When a Se vacancy (V_Se) in ordered CdTe0.25Se0.25S0.5 (I-42m) is calculated with r²SCAN+rVV10 with HSE06 band edges (remark: further charges may be stable), the transition level above valence band (+2/0) is 0.83 eV and the transition level below conduction band (+2/0) is 0.76 eV.